First-principles data

formula & space group & functional & enthalpy of formation [eV per atom] \\
\hline
Ba2Sr2LiZn & No. 38 & r2SCAN & 0.0 \\